Formula, System, Theory, Remark, Result
AbC BaC structure of the antiparallel (AP) bilayer with MgCl2 above HfS2, "site order bottom to top, uppercase = anion, coherently strained layers", optB86b-vdW, not checked against measurements, energy relative to AbC AcB stacking 7.01 meV per unit cell; interlayer spacing between the facing atomic planes 3.118 Å; electrostatic potential step (vacuum above minus below) 74.2 mV; interlayer shear mode of rigid layers 15.7 cm-1; interlayer breathing mode of rigid layers 38.1 cm-1
PtS2-supported PtSSe layer (Se-Pt-S upward) in AbC BaC registry, "site order bottom to top, uppercase = anion, coherently strained layers", r²SCAN+rVV10, not checked against measurements, energy relative to AbC AcB stacking 10.35 meV per unit cell; interlayer spacing between the facing atomic planes 3.035 Å; electrostatic potential step (vacuum above minus below) -654.7 mV; interlayer shear mode of rigid layers 16.5 cm-1; interlayer breathing mode of rigid layers 27.0 cm-1; electron transfer from the lower layer to the upper -2.29 ×10¹² cm⁻²